DFT results

monoclinic Al$_{6}$NbHf in C2/m; PET-MAD-S 1.6 (machine-learned potential); lowest q = 0 optical phonon frequency ν$_{opt}$ (minus sign if imaginary): 146.8 1/cm
hexagonal Sn$_{2}$CuAu(11$\bar{2}$0) in P$\bar{6}$m2, d$_{slab}$ = 6.3 Å; DFT-PBEsol (remark: doubtful); D(E) averaged from about 0.2 eV below to about 0.2 eV above E$_{F}$: 0.432 states/eV per atom
rhombohedral cesium hexafluoroantimonate (CsSbF$_{6}$) in R$\bar{3}$; HSE06@PBE; calculated E$_{g}$^dir: 7.929 eV
YAlSc4N6 in Cm; DFT-PBEsol (remark: doubtful: it includes the strain energy of another functional's geometry); ΔH$_{mix}$ relative to YSc$_{2}$N$_{3}$ (C2/m) and AlSc$_{2}$N$_{3}$ (C2/m): 10.20 meV per atom
rhombohedral Al$_{2}$Ga$_{2}$PdGe(11$\bar{2}$0) in R3m, d$_{slab}$ = 4.3 Å; MACE-MPA-0 (machine-learned potential); γ$_{surf}$: 0.7 J m⁻²
monoclinic Al$_{4}$N$_{3}$P in Pm, substitutional oxygen impurity at the nitrogen site (site 1 of 3), biaxially strained by +1.5% in the ordered crystal's own (001) plane, 1 out of 12; PBE+D3(BJ) (remark: doubtful: it includes the strain energy of another functional's geometry); substitution energy E$_{sub}$: -0.6 eV
orthorhombic hafnium germanate (HfGeO$_{4}$) in Pmn2$_{1}$; DFT-PBEsol; length of lattice vector a: 3.834 Å; unit-cell edge length c: 9.017 Å; density: 4.924 g/cm³; mean nearest-neighbor separation: 1.828 Å; mean bond length at the Hf site for 5-fold coordination: 1.998 Å
W3MoSi8 in Pmmm, In substituting for Si (next to 5 Si and 5 W), 1 in 16; DFT-r2SCAN; D(E) averaged from about 0.4 eV below to about 0.4 eV above E$_{F}$: 0.173 states/eV per atom